{"compound": "CoAl3O6", "space_group": "R32", "system": "spin-restricted", "method": "r2SCAN meta-GGA", "formation enthalpy [eV atom⁻¹]": -2.79}
{"compound": "LiGeO2", "space_group": "Pccn", "method": "r2SCAN meta-GGA", "formation enthalpy [eV atom⁻¹]": -1.89}
{"compound": "NiIr2O5", "space_group": "Cmc21", "method": "r²SCAN+U", "formation enthalpy [eV atom⁻¹]": -1.03}
{"compound": "Ta2WO7", "space_group": "P-1", "method": "r²SCAN+rVV10", "formation enthalpy [eV atom⁻¹]": -2.78}
{"compound": "Cs2RbFe2GaO6", "space_group": "P21", "method": "r2SCAN meta-GGA", "formation enthalpy [eV atom⁻¹]": -1.85}
{"compound": "Ti5W3In2", "space_group": "Pmmm", "method": "r2SCAN meta-GGA", "formation enthalpy [eV atom⁻¹]": -0.15}
{"compound": "CaMg3Nb5", "space_group": "P21/m", "method": "r2SCAN meta-GGA", "formation enthalpy [eV atom⁻¹]": 0.02}
{"compound": "Ag2HgSiS4", "space_group": "I-4", "method": "r²SCAN+rVV10", "formation enthalpy [eV atom⁻¹]": -0.41}
{"compound": "YNb3C3", "space_group": "P1", "method": "DFT (PBEsol)", "formation enthalpy [eV atom⁻¹]": -0.58}
{"compound": "NaCa3Mn8Si8", "space_group": "P4/mmm", "method": "r2SCAN meta-GGA", "formation enthalpy [eV atom⁻¹]": -0.40}
{"compound": "SrCu2Sn2Bi4", "space_group": "P1", "method": "r2SCAN meta-GGA", "formation enthalpy [eV atom⁻¹]": -0.20}
{"compound": "PaNi2Ir3", "space_group": "P6/mmm", "method": "r2SCAN meta-GGA", "formation enthalpy [eV atom⁻¹]": -0.49}
{"compound": "ZrWMoO7", "space_group": "P21", "method": "r²SCAN+rVV10", "formation enthalpy [eV atom⁻¹]": -2.69}
{"compound": "Ag2AlBO4", "space_group": "P-42m", "method": "r2SCAN meta-GGA", "formation enthalpy [eV atom⁻¹]": -1.78}
{"compound": "Al2SiN3", "space_group": "Pmn21", "method": "r2SCAN meta-GGA", "formation enthalpy [eV atom⁻¹]": -1.34}
{"compound": "Er2MoO5", "space_group": "P4/m", "method": "r2SCAN meta-GGA", "formation enthalpy [eV atom⁻¹]": -3.29}